Calculated properties

1. MgGeBr$_4$ (R$\bar{3}$m): r2SCAN+rVV10 shifted to the HSE06 gap ordinary refractive index at 589 nm 2.29, n$_c$(589 nm) 2.23
2. Sr3Zn2Ge3 (Cmcm): r2SCAN formation enthalpy -0.57 eV atom⁻¹